First-principles data

amorphous multicomponent oxide with In, Ga and Zn cations in a mole ratio of 3:1:1, O atom (bonded to 3 In; 3.66 Å from the defect) at an O vacancy holding one H (charge -1; as H on metal; the missing O was bonded to 2 In and 2 Zn; nearest metals Zn at 1.9 Å, In at 2.2 Å, In at 2.3 Å, Zn at 2.3 Å and Zn at 3.0 Å) / LAK on r2SCAN geometries (remark: such values missed their lab check; a learned potential made the glass; it may ionize in a larger cell; metals trap two of the electrons, and in HSE06 such forms are almost never as stable as charge +1) / ¹⁷O quadrupolar coupling constant C_Q 5.27 MHz
amorphous indium gallium oxide with an atomic In:Ga ratio of 1:5, O atom (bonded to 3 Ga; to 1 In and 3 Ga without the defect; 2.81 Å from the defect) at an O vacancy (charge +2; the missing O was bonded to 3 Ga; nearest metals Ga at 2.1 Å, Ga at 2.5 Å, Ga at 2.8 Å, Ga at 3.1 Å and Ga at 3.2 Å) / LAK on r2SCAN geometries (remark: such values missed their lab check; a learned potential made the glass) / ¹⁷O quadrupolar coupling constant C_Q 2.35 MHz
amorphous indium zinc oxide with an atomic In:Zn ratio of 1:2, O atom (of a hydroxyl; neighbours Zn at 2.07 Å (which has 5 O), Zn at 2.13 Å (4 O), In at 2.36 Å (6 O); H at 0.968 Å; 0.97 Å from the defect) at interstitial H (charge +1; as a hydroxyl; nearest metals Zn at 2.5 Å, Zn at 2.5 Å, Zn at 2.7 Å, Zn at 2.7 Å and In at 2.8 Å) / HSE06 on r2SCAN geometries (remark: such values missed their lab check; a learned potential made the glass) / ¹⁷O quadrupolar coupling constant C_Q -5.96 MHz / η (EFG) 0.44
amorphous InGaZnO4, O atom (bonded to 1 In, 1 Ga and 2 Zn; 2.48 Å from the defect) at an O vacancy with one H 2.7 Å away (charge -1; as H on metal; the missing O was bonded to 1 In and 2 Zn; the metals nearest to the vacant site are Zn at 1.2 Å, Zn at 1.8 Å, In at 2.3 Å, Ga at 2.9 Å and Ga at 2.9 Å) / LAK on r2SCAN geometries (remark: such values missed their lab check; a learned potential made the glass; metals trap two of the electrons, and in HSE06 such forms are almost never as stable as charge +1) / ¹⁷O quadrupolar coupling constant C_Q -2.98 MHz
amorphous multicomponent oxide with In, Ga and Zn cations in a mole ratio of 2:1:3, O atom (bonded to 1 In, 1 Ga and 2 Zn at 1.95 to 2.26 Å), defect-free quenched configuration #5 / HSE06 on r2SCAN geometries (remark: such values missed their lab check; a learned potential made the glass) / ¹⁷O quadrupolar coupling constant C_Q 2.49 MHz
amorphous gallium zinc oxide with an atomic Ga:Zn ratio of 2:1, O atom (bonded to 2 Ga and 1 Zn at 1.85 to 1.90 Å) (the lower in coupling of 2 such), defect-free quenched configuration #3 / HSE06 on r2SCAN geometries (remark: such values missed their lab check; a learned potential made the glass) / ¹⁷O quadrupolar coupling constant C_Q 3.73 MHz
amorphous Ga-Zn oxide (Ga:Zn = 1:2), O atom (bonded to 4 Zn; 3.10 Å from the defect) at an O vacancy holding one H (charge +1; as H on metal; the missing O was bonded to 4 Zn; nearest metals Zn at 1.7 Å, Zn at 1.9 Å, Zn at 2.1 Å, Zn at 2.4 Å and Zn at 3.4 Å) / r²SCAN (remark: such values missed their lab check; a learned potential made the glass; the sign means little, as η is near 1) / ¹⁷O quadrupolar coupling constant C_Q 2.17 MHz / η (EFG) 0.90
amorphous indium zinc oxide with an atomic In:Zn ratio of 2:1, O atom (bonded to 3 In and 1 Zn; 3.88 Å from the defect) at interstitial H (charge +1; as a hydroxyl; nearest metals Zn at 2.3 Å, In at 2.6 Å, In at 2.7 Å, In at 2.7 Å and In at 2.8 Å) / HSE06 on r2SCAN geometries (remark: such values missed their lab check; a learned potential made the glass; the structure isn't a minimum in HSE06) / ¹⁷O quadrupolar coupling constant C_Q -2.57 MHz
amorphous In-Ga-Zn oxide (In:Ga:Zn = 4:1:1), O atom (bonded to 3 In; 3.33 Å from the defect) at an O vacancy holding one H (charge -1; as H on metal; the missing O was bonded to 4 In; nearest metals In at 1.8 Å, In at 2.1 Å, In at 2.5 Å, In at 2.5 Å and Ga at 3.4 Å) / LAK on r2SCAN geometries (remark: such values missed their lab check; a learned potential made the glass; it may ionize in a larger cell; metals trap two of the electrons, and in HSE06 such forms are almost never as stable as charge +1) / ¹⁷O quadrupolar coupling constant C_Q 4.99 MHz
amorphous gallium zinc oxide with an atomic Ga:Zn ratio of 1:5, O atom (bonded to 4 Zn; 3.72 Å from the defect) at interstitial H (charge +1; as a hydroxyl; nearest metals Zn at 2.4 Å, Zn at 2.5 Å, Zn at 2.5 Å, Zn at 2.6 Å and Zn at 2.6 Å) / r²SCAN (remark: such values missed their lab check; a learned potential made the glass) / ¹⁷O quadrupolar coupling constant C_Q 2.10 MHz / η (EFG) 0.54
amorphous In-Ga-Zn oxide (In:Ga:Zn = 2:1:1), O atom (bonded to 2 In and 2 Zn; 2.90 Å from the defect) at an O vacancy (charge 0; the missing O was bonded to 2 In, 1 Ga and 1 Zn; nearest metals Ga at 2.2 Å, Zn at 2.2 Å, In at 2.3 Å, In at 2.6 Å and In at 3.0 Å) / HSE06 on r2SCAN geometries (remark: such values missed their lab check; a learned potential made the glass; includes a lasting rearrangement of the glass) / ¹⁷O quadrupolar coupling constant C_Q -1.34 MHz
amorphous In-Ga oxide (In:Ga = 3:1), O atom (bonded to 4 In; 2.45 Å from the defect) at interstitial H (charge +1; as a hydroxyl; nearest metals Ga at 2.2 Å, In at 2.6 Å, In at 2.6 Å, In at 2.7 Å and In at 2.7 Å) / LAK on r2SCAN geometries (remark: such values missed their lab check; a learned potential made the glass; the sign means little, as η is near 1) / ¹⁷O quadrupolar coupling constant C_Q -2.07 MHz
amorphous indium gallium oxide with an atomic In:Ga ratio of 2:1, O atom (bonded to 3 In; 2.44 Å from the defect) at interstitial H (charge -1; as a hydroxyl; nearest metals In at 2.6 Å, In at 2.6 Å, In at 2.8 Å, In at 2.9 Å and In at 3.3 Å) / r²SCAN (remark: such values missed their lab check; a learned potential made the glass; metals trap two of the electrons, and in HSE06 such forms are almost never as stable as charge +1) / ¹⁷O quadrupolar coupling constant C_Q 4.06 MHz / η (EFG) 0.55
amorphous multicomponent oxide with In, Ga and Zn cations in a mole ratio of 3:2:1, O atom (bonded to 1 In and 2 Ga; 3.44 Å from the defect) at an O vacancy with two H 2.1 and 4.1 Å away (charge +2; as one H on metal and a hydroxyl; the missing O was bonded to 1 In and 2 Ga; the metals nearest to the vacant site are Ga at 2.4 Å, In at 2.5 Å, Ga at 2.6 Å, In at 3.2 Å and In at 3.3 Å) / HSE06 on r2SCAN geometries (remark: such values missed their lab check; a learned potential made the glass) / ¹⁷O quadrupolar coupling constant C_Q 4.31 MHz
amorphous In-Ga-Zn oxide (In:Ga:Zn = 10:1:1), O atom (bonded to 4 In at 2.13 to 2.28 Å) (the higher in coupling of 2 such), defect-free, quenched sample 6 / r²SCAN (remark: such values missed their lab check; a learned potential made the glass) / ¹⁷O quadrupolar coupling constant C_Q 1.43 MHz / η (EFG) 0.13
amorphous Ga-Zn oxide (Ga:Zn = 1:1), O atom (bonded to 2 Ga and 2 Zn; to 2 Ga and 1 Zn without the defect; 3.11 Å from the defect) at interstitial H (charge -1; as a hydroxyl; nearest metals Zn at 2.2 Å, Zn at 2.4 Å, Ga at 2.5 Å, Ga at 3.0 Å and Ga at 3.0 Å) / HSE06 on r2SCAN geometries (remark: such values missed their lab check; a learned potential made the glass; metals trap two of the electrons; includes a lasting rearrangement of the glass) / ¹⁷O quadrupolar coupling constant C_Q -3.33 MHz
amorphous multicomponent oxide with In, Ga and Zn cations in a mole ratio of 1:2:1, O atom (bonded to 1 In and 2 Ga; 3.48 Å from the defect) at an O vacancy holding two H (charge 0; as two H on metals; the missing O was bonded to 2 Ga and 1 Zn; nearest metals Zn at 1.7 Å, Ga at 1.9 Å, Ga at 2.1 Å, Ga at 3.1 Å and Zn at 3.3 Å) / r²SCAN (remark: such values missed their lab check; a learned potential made the glass) / ¹⁷O quadrupolar coupling constant C_Q 4.93 MHz / η (EFG) 0.32
amorphous multicomponent oxide with In, Ga and Zn cations in a mole ratio of 2:3:1, O atom (bonded to 1 In and 2 Ga; 2.45 Å from the defect) at interstitial H (charge +1; as a hydroxyl; nearest metals Zn at 2.3 Å, Zn at 2.4 Å, Ga at 2.4 Å, Ga at 2.5 Å and In at 3.0 Å) / LAK on r2SCAN geometries (remark: such values missed their lab check; a learned potential made the glass) / ¹⁷O quadrupolar coupling constant C_Q 3.72 MHz
amorphous Ga2O3, O atom (bonded to 3 Ga; 3.33 Å from the defect) at an O vacancy (charge +2; the missing O was bonded to 3 Ga; nearest metals Ga at 1.9 Å, Ga at 2.1 Å, Ga at 2.4 Å, Ga at 3.5 Å and Ga at 3.5 Å) / HSE06 on r2SCAN geometries (remark: such values missed their lab check; a learned potential made the glass) / ¹⁷O quadrupolar coupling constant C_Q 5.86 MHz
amorphous In-Ga-Zn oxide (In:Ga:Zn = 1:1:2), O atom (bonded to 2 In and 2 Zn; 3.69 Å from the defect) at an O vacancy holding two H (charge +2; as one H on metal and a hydroxyl; the missing O was bonded to 1 In, 1 Ga and 2 Zn; nearest metals Zn at 2.0 Å, Zn at 2.0 Å, In at 2.2 Å, Ga at 2.4 Å and Zn at 3.4 Å) / r²SCAN (remark: such values missed their lab check; a learned potential made the glass) / ¹⁷O quadrupolar coupling constant C_Q -4.07 MHz / η (EFG) 0.25
amorphous indium zinc oxide with an atomic In:Zn ratio of 5:1, O atom (bonded to 4 In; to 3 In without the defect; 2.83 Å from the defect) at interstitial H (charge -1; as a hydroxyl; nearest metals Zn at 2.5 Å, In at 2.6 Å, In at 2.6 Å, In at 2.7 Å and In at 3.1 Å) / LAK on r2SCAN geometries (remark: such values missed their lab check; a learned potential made the glass; it may ionize in a larger cell; metals trap two of the electrons, and in HSE06 such forms are almost never as stable as charge +1; includes a lasting rearrangement of the glass) / ¹⁷O quadrupolar coupling constant C_Q 1.94 MHz
amorphous indium zinc oxide with an atomic In:Zn ratio of 1:5, O atom (bonded to 1 In and 3 Zn; 2.91 Å from the defect) at interstitial H (charge -1; as H on metal; nearest metals Zn at 1.7 Å, Zn at 1.7 Å, Zn at 2.1 Å, Zn at 2.6 Å and In at 3.1 Å) / HSE06 on r2SCAN geometries (remark: such values missed their lab check; a learned potential made the glass; usually not the lowest form at this charge) / ¹⁷O quadrupolar coupling constant C_Q -1.69 MHz
amorphous In-Ga-Zn oxide (In:Ga:Zn = 1:3:2), O atom (bonded to 1 In, 1 Ga and 1 Zn at 1.87 to 2.13 Å), defect-free, quenched sample 8 / r²SCAN (remark: such values missed their lab check; a learned potential made the glass) / ¹⁷O quadrupolar coupling constant C_Q 4.11 MHz / η (EFG) 0.47
amorphous multicomponent oxide with In, Ga and Zn cations in a mole ratio of 1:4:1, O atom (bonded to 1 In and 2 Ga; 3.86 Å from the defect) at interstitial H (charge +1; as a hydroxyl; nearest metals Ga at 2.4 Å, Ga at 2.4 Å, Ga at 2.8 Å, Zn at 3.0 Å and Ga at 3.1 Å) / HSE06 on r2SCAN geometries (remark: such values missed their lab check; a learned potential made the glass) / ¹⁷O quadrupolar coupling constant C_Q 3.71 MHz